{"formula": "Pca2_1 Hf0.5Zr0.5O2 (001) slab in vacuum (6 cation layers)", "case": "polarization along c, alternating Hf and Zr planes, 1×2 surface cell, 2 × (OH⁻ on +P, H⁺ on −P), 1 Mg on Hf sites and 1 O vacancy per 53 Å² cell, dopants mid-film", "xc": "r2SCAN on r2SCAN+rVV10 geometries", "remark": "not checked against measurements; the doped film is only metastable; includes a rearrangement of a face", "magnesium dissolution energy (rock-salt MgO in, monoclinic HfO2 out) [eV per Mg]": 0.835}
{"formula": "a free-standing (0001) film of 7 cation layers cut from α (corundum, R-3c) Al2O3", "case": "indexed on a 4.8 × 4.8 × 13.0 Å cell, 2×2 cell, bare, doped with 2 Mg for Al and 1 O vacancy per 78 Å² cell, dopants in the middle layers", "xc": "r2SCAN+rVV10", "remark": "not checked against measurements", "solution energy (taking up rock-salt MgO and giving off corundum) [eV per Mg]": 1.643, "absolute difference in vacuum-level step between the doped and undoped films [eV]": 0.00}